DFT results

With r²SCAN, we obtain for Ag at the (10-12)[1-210] symmetric tilt grain boundary in hcp Ru (1.46 solute atoms per nm²) (remark: this method missed its lab check) a lowest segregation energy E_seg,min with respect to the most stable solute site in bulk Ru (negative if bound) of -0.64 eV.